We ran ωB97M-V//PBE0-D3(BJ) on the gas-phase reaction AlF3(NMe3) → AlF3 + NMe3 (remark: this method missed its lab check) and found that its bond dissociation enthalpy, ΔH_298 is 191.1 kJ mol⁻¹, its Gibbs free energy of reaction at 298 K and 1 bar is 142 kJ mol⁻¹, its Gibbs free energy of reaction at 500 K and 1 bar is 108 kJ mol⁻¹ and its Gibbs free energy of reaction at 700 K and 1 bar is 75 kJ mol⁻¹.
We ran DFT (PBEsol) on the band of the O-C stretch of CH3 bonded to O (the lower in wavenumber of 2 such; 2 modes per cell) at the reacting site after the step O-H* + Hf(OMe)4 → O-Hf(OMe)3* + MeOH on hydroxylated (0001) surface of α-Al$_2$O$_3$ at a bridging OH coverage of 15.3 nm⁻² (A$_{cell}$ = 1.4 nm²) (remark: such values missed their lab check in r2SCAN+rVV10; the product may have lower forms) and found that its intensity-weighted mean harmonic frequency is 1110 cm-1.
We ran harmonic transition-state theory on rev-vdW-DF2 on I transfer from adsorbed SiClI$_2$ to the Si/Ti-terminated C54-TiSi$_2$(131) surface (unit cell with a < b < c) to give SiClI* and I* (remark: this method missed its lab check on barriers) and found that its decadic logarithm of the forward rate coefficient in s⁻¹ at 200 °C is 12.1, its decadic logarithm of the forward rate coefficient in s⁻¹ at 300 °C is 12.2, its decadic logarithm of the forward rate coefficient in s⁻¹ at 400 °C is 12.2 and its log10 of the reverse rate constant in s⁻¹ at 300 °C, per site at unit coverages is 2.9.
We ran HSE06-D3//r2SCAN+rVV10 on SiMe3(OEt) adsorbed on hydroxylated monoclinic HfO2(-111), with 2.3 terminal OH and 2.3 bridging OH per nm² (undissociated, 0.76 molecules/nm²) (remark: not checked against measurements) and found that its adsorbate binding energy E$_b$ (more negative = stronger binding) is -1.33 eV.
We ran RPBE//r2SCAN+rVV10 on the etch step (*O)2(*S)SiF + HF(g) + HF(g) → (*O)(*S)SiF2 + *OH + HF(g) (HF breaking the Si-O back bond, with a second HF as the proton's relay; S in place of one of the site's O neighbours) on hydroxylated low-cristobalite SiO$_2$(101) with 4.9 non-geminal silanols per nm² (A = 1.63 nm² per surface cell) (remark: not checked against measurements; a better way to the gas may need less) and found that its ΔE$_{des}$ of the gaseous product is 0.33 eV.
We ran RPBE + defect scattering theory on silicon displaced off-center from the yttrium lattice site in yttrium monosilicide (space group Cmcm) (remark: not checked against measurements) and found that its direction-averaged residual resistivity per atomic percent in the dilute limit is 47.1 μΩ cm per at.%.
When AlCl adsorbed on Pt(111) (lateral cell area: 1.29 nm²) is calculated with r2SCAN+rVV10//rev-vdW-DF2 (remark: not checked against measurements; the surface itself rearranges; lies above a mixture of thinner and denser layers in rev-vdW-DF2), the adsorption energy per adsorbate averaged over the adlayer, 11.7 per square nanometre, negative if bound is -3.60 eV.
We ran DFT (r2SCAN) on N at the coincidence interface of Ir(111) with N-terminated TiN(111) (most stable site, one solute atom per 1.02 nm², matched at 16:13 surface cells, rotated by 13.9°, TiN strained by 0.8% and 0.8%) (remark: an idealized interface, with no sites tried inside the TiN) and found that its closest N-Ir separation at the solute atom is 1.94 Å, its net atomic charge of the N solute (Bader) is -0.83 e and its V$_{Vor}$(N solute) is 12.0 Å³.
We ran DFT (PBEsol) on wurtzite Zn$_{0.67}$Mg$_{0.33}$O doped with Y (8.33% of cation sites), charge-compensated by cation vacancies (4.17% of cation sites) (σ = 0, single SQS configuration, Zn$_{26}$Mg$_{16}$Y$_4$O$_{48}$) (remark: not checked against measurements) and found that its static k value perpendicular to the c-axis at fixed strain is 9.20 and its static dielectric constant along c at fixed strain is 11.27.
We ran DFT-LDA on rutile TiO$_2$ with 2 B_Ti and 1 V_O per 12-f.u. cell (lowest-energy ordering found, stress-free lattice, symmetry P1, ideal rutile axes chosen so that a ≤ b, single domain, mechanically clamped response at 0 K) (remark: the same calculation in r2SCAN+rVV10 missed its lab check; the rutile cell is partly reconstructed; the rutile cell can't hold a distortion that may lower it; the cell is polar, so this may be a frozen ferroelectric's response; undoped rutile TiO2 comes out much too soft) and found that its average total (electronic + ionic) dielectric constant is 63.8, its static ε$_r$ (E ∥ a) is 55.2, its ε$_b$(0) is 67.0 and its ε$_c$(0) is 69.1.
When O at an interstitial site in AuAl (space group P2$_1$/m) (lattice parameter β = 92 deg) is calculated with LAK + defect scattering theory (remark: not checked against measurements; a host atom left its site as it relaxed), the direction-averaged residual resistivity per atomic percent in the dilute limit is 17.8 μΩ cm per at.%.
When the reaction AlHMe2 → AlHMe* + Me* (AlHMe2 = hydridodimethylaluminium) on bare Cu(111) (0.88 nm² cell, gas at 10 Pa) is calculated with transition-state theory on optB88-vdW//r2SCAN+rVV10 (remark: r2SCAN+rVV10 missed its lab check on sticking probabilities; the product can fall back, so it assumes a further step that takes 1 s; with estimated vibrations), the log10 of the net rate per site in s⁻¹ at 150 °C, for this reaction in the absence of competing ones is -5.1, the log10 of the net rate per site in s⁻¹ at 250 °C, for this reaction in the absence of competing ones is -4.3, the log10 of the net rate per site in s⁻¹ at 350 °C, for this reaction in the absence of competing ones is -5.1 and the log10 of the net rate per site in s⁻¹ at 450 °C, for this reaction in the absence of competing ones is -6.1.
We ran ωB97M-V//ωB97X-D3(BJ) on the gas-phase ion-pair formation e⁻ + SiCpCl → SiCl⁺ + Cp⁻ + e⁻ (remark: not checked against measurements) and found that its thermochemical threshold at 0 K is 8.57 eV.
We ran HSE06 on r2SCAN geometries on H-doped In$_2$O$_3$ (Ia-3, 4.17% of O sites substituted, 1.9×10²¹ cm⁻³) (neutral dopants arranged periodically, fixed undoped r2SCAN cell, without spin-orbit interaction) (remark: this method missed its lab check) and found that its electron Drude effective mass is 0.511 mₑ and its intraband plasma frequency is 2.27 eV.
When Ga-site Zn in gallium antimonide (N$_{defect}$ = 1e20 cm^-3, charge state -1, free-carrier scattering omitted) is calculated with r2SCAN + T-matrix and Boltzmann transport (remark: this method missed its lab check on dopants that give free carriers; the defect's scattering is probably a little low), the average phonon-defect relaxation rate 1/τ at 0.5 THz, force-constant change only is 0.0084 ns⁻¹, the average phonon-defect relaxation rate 1/τ at 1 THz, force-constant change only is 0.21 ns⁻¹, the average phonon-defect relaxation rate 1/τ at 1.5 THz, force-constant change only is 3.7 ns⁻¹, the average phonon-defect relaxation rate 1/τ at 2 THz, force-constant change only is 7.2 ns⁻¹ and the average phonon-defect relaxation rate 1/τ at 3 THz, force-constant change only is 0.39 ns⁻¹.
We ran HSE06 (relaxed in HSE06) on O_i in a-In-Ga-Zn-O (In:Ga:Zn = 1:3:2) (site average) (remark: a learned potential made the glass; not checked against measurements, and a related check on crystals missed; the RPA puts such levels lower in energy) and found that its (-2/0) defect level below the bottom of the conduction band is 1.32 eV.
When the BBr$_2$ + SiH$_3$Br abstraction channel of the gas-phase BBr$_3$ + SiH$_3$ reaction is calculated with PW6B95-D3(BJ)//ωB97X-D3(BJ), the heat of reaction ΔH at 298 K is 25.8 kJ mol⁻¹.
When CH$_3$CH$_2$CH$_2$C* on Si-terminated TiSi(210) (cell axes b < c < a) is calculated with optB88-vdW//rev-vdW-DF2 (remark: the same calculation in rev-vdW-DF2 missed its lab check), the energy of formation from CH$_4$(g) and H$_2$(g) is 2.72 eV.
When Ru (space group P63/mmc) (in tension along [10-11], other stresses relaxed) is calculated with DFT (r2SCAN), the [$\bar{1}$2$\bar{1}$0] lateral strain at a longitudinal tensile strain of 1% is -0.2 %, the [$\bar{1}$2$\bar{1}$0] lateral strain at a longitudinal tensile strain of 2.5% is -0.5 %, the [$\bar{1}$2$\bar{1}$0] lateral strain at a longitudinal tensile strain of 5% is -1.0 %, the [$\bar{1}$2$\bar{1}$0] lateral strain at a longitudinal tensile strain of 7.5% is -1.4 %, the [$\bar{1}$2$\bar{1}$0] lateral strain at a longitudinal tensile strain of 8.8% is -1.6 % and the [$\bar{1}$2$\bar{1}$0] lateral strain at a longitudinal tensile strain of 10% is -1.8 %.
When the band of the rock of SiH3 bonded to Si (2 modes per cell) at the reacting site after the step Si2H6(g) → SiH3* + SiH3* (at neighbouring atoms of two dimers in one row (bare Si and bare Ge)) on Si(001)-(2×1) surface terminated with hydrogen except at the reaction site (A$_{cell}$ = 2.4 nm²) is calculated with r2SCAN+rVV10 (remark: the product may have lower forms), the fraction of the band's vibrational character from the assigned motion is 79 %.
We ran ωB97X-D3(BJ) on gaseous CrO2F2⁻ (doublet, anion of: difluorodioxochromium) and found that its charge on the Cr atom from Hirshfeld population analysis (HPA) is 0.64 e, its Hirshfeld charge per O atom is -0.45 e, its Hirshfeld charge per F atom is -0.37 e, its Hirshfeld spin population on the Cr atom is 0.99, its Hirshfeld spin population on each O atom is -0.04 and its Hirshfeld spin population on each F atom is 0.05.
When substitutional B at a top-layer Si site of the Si-terminated CoSi$_2$(111) surface is calculated with rev-vdW-DF2 (remark: this method missed its lab check on pure metals; the thin clean slab is slightly more stable with its upper planes slid), the substitution energy of B for Si (B referenced to gas-phase BH$_3$ minus 3/2 H$_2$, Si to solid Si) is 0.25 eV.
When 1/3[$\bar{1}$2$\bar{1}$0](10$\bar{1}$0) slip in zinc oxide (space group P6$_3$mc) (interplanar spacing 1.87 Å at the slip plane, free-hole concentration 10×10²⁰ cm⁻³) is calculated with PBEsol on r2SCAN geometries (remark: not checked against measurements), the unstable SFE with out-of-plane relaxation only is 1100 mJ/m².
When a Ga atom (bonded to 4 O; 3.06 Å from the defect) at interstitial H (charge -1; as H on metal; nearest metals In at 1.9 Å, In at 2.1 Å, Ga at 3.1 Å, Zn at 3.3 Å and Zn at 3.5 Å) in amorphous InGaZnO4 of low density (5.24 g/cm³) is calculated with LAK on r2SCAN geometries (remark: such values missed their lab check; a learned potential made the glass; usually not the lowest form at this charge; the sign means little, as η is near 1), the ⁷¹Ga QCC (C_Q) is -11.6 MHz.